DFT results

[transition-state theory on rev-vdW-DF2//r2SCAN+rVV10] amorphous SiO₂ surface with an OH density of 4.1 nm⁻², reaction [C8H17O3P]H* + MoO2Cl2 → [C8H17O3P]MoO2Cl* + HCl at a full inhibitor layer of octylphosphonic acid (bound by OctPO3H2 + OH* → PC8H18O3* + H2O; 4.1 per nm²), 1.45 nm² supercell, gas pressure 10 Pa (remark: not checked against measurements; a chelated product may be lower; one patch of a glass that a learned potential made; the separated products may be too high; the slab has a lower form; with estimated vibrations): Arrhenius activation energy of desorption of the gaseous product (400 °C) = 0.53 eV, log10 of the rate constant of desorption of the gaseous product in s⁻¹ (400 °C) = 12.0
[transition-state theory on rev-vdW-DF2//r2SCAN+rVV10] hydroxylated (-111) surface of monoclinic HfO₂ with terminal and bridging OH coverages of 2.3 and 2.3 nm⁻², respectively, reaction O-[C3H9Si]* + Ru(EtCp)2 → O-Ru(EtCp)* + [C3H9Si]EtCp (Ru(EtCp)2 = bis(ethylcyclopentadienyl)ruthenium) at a full inhibitor layer of (dimethylamino)trimethylsilane (bound by SiMe3(NMe2) + H* → SiC3H9* + C2H7N; 3.1 per nm²), 1.31 nm² supercell, gas pressure 10 Pa (remark: not checked against measurements; crowded by its periodic images; from a constrained structure, not a true saddle; with estimated vibrations): Arrhenius activation energy of the reaction from the adsorbed state (250 °C) = 5.93 eV, log10 of the rate constant of the reaction from the adsorbed state in s⁻¹ (250 °C) = -43.9
[r2SCAN+rVV10] bare TiN(100), reaction RuO4 → RuO3* + O* at a full inhibitor layer of acetic acid (bound by AcOH → C2H3O2* + ½ H2; 5.6 per nm²), less one molecule per cell,, 1.78 nm² cell (remark: not checked against measurements; an unconfirmed saddle; its electronic state is in doubt): transition-state energy (relative to the separated reactants) = -4.47 eV, activation barrier (from the adsorbed state) = 0.77 eV, shift of the transition-state energy by the inhibitor (inhibited less uninhibited surface, each at its best site) = 2.52 eV
[ωB97M-V//r2SCAN+rVV10] amorphous Al₂O₃ surface with an OH density of 7.2 nm⁻², reaction C8H11O3Si* + H2 → C8H12O3Si + H* at a full inhibitor layer of trimethoxy(phenyl)silane (bound by SiPh(OMe)3 + H* → SiC8H11O2* + CH4O; 1.8 per nm²), simulation cell cross-section 1.11 nm² (remark: r2SCAN+rVV10 missed its lab check on layers' densities and losses; one patch of a glass that a learned potential made; other bonds change too; the slab has a lower form): reaction energy (from the separated reactants to the adsorbed products) = 1.16 eV, reaction energy (from the separated reactants to the separated products) = 3.07 eV, desorption energy of the gaseous product = 1.91 eV
[transition-state theory on optB88-vdW//r2SCAN+rVV10] pristine Cu(111), reaction Ru(EtCp)(dmpd) → C14H19Ru* + H* (by C-H scission; Ru(EtCp)(dmpd) = (2,4-dimethylpentadienyl)(ethylcyclopentadienyl)ruthenium) at a full inhibitor layer of butanethiol (bound by BuSH → C4H9S* + ½ H2; 6.1 per nm²), less one molecule per cell,, 1.48 nm² supercell, gas pressure 10 Pa (remark: not checked against measurements; a product has no bond to the surface, and might desorb; an unconfirmed saddle; with estimated vibrations): log10 of the net rate per site in s⁻¹, ignoring competing reactions (150 °C) = -28.1, log10 of the net rate per site in s⁻¹, ignoring competing reactions (250 °C) = -22.9, log10 of the net rate per site in s⁻¹, ignoring competing reactions (350 °C) = -19.4
[transition-state theory on optB88-vdW//r2SCAN+rVV10] pristine Ru(0001), reaction Hf(NMe2)4 → C8H23HfN4* + H* (by C-H scission; Hf(NMe2)4 = tetrakis(dimethylamido)hafnium) at a full inhibitor layer of octylphosphonic acid (bound by OctPO3H2 → PC8H18O3* + ½ H2; 5.7 per nm²), less one molecule per cell,, 1.57 nm² supercell, gas pressure 10 Pa (remark: not checked against measurements; from a constrained structure, not a true saddle; the final products' energy is unknown; the reference layer relaxed to a lower form; with estimated vibrations): log10 of the net rate per site in s⁻¹, ignoring competing reactions (150 °C) = -75.4, log10 of the net rate per site in s⁻¹, ignoring competing reactions (250 °C) = -62.3, log10 of the net rate per site in s⁻¹, ignoring competing reactions (350 °C) = -53.3
[transition-state theory on r2SCAN+rVV10] bare W(110), reaction Hf(NMe2)4 → Hf(NMe2)3* + NMe2* (Hf(NMe2)4 = tetrakis(dimethylamido)hafnium) at a full inhibitor layer of tris(dimethylamino)(methyl)silane (bound by SiMe(NMe2)3 → SiC5H15N2* + C2H6N*; 1.3 per nm²), 1.48 nm² cell, gas at 10 Pa (remark: not checked against measurements; the inhibitors move aside, over an unknown barrier; the product can fall back, so it assumes a further step that takes 1 s; with estimated vibrations): log10 of the net rate per site in s⁻¹, ignoring competing reactions (150 °C) = -32.7, log10 of the net rate per site in s⁻¹, ignoring competing reactions (250 °C) = -30.2, log10 of the net rate per site in s⁻¹, ignoring competing reactions (350 °C) = -28.5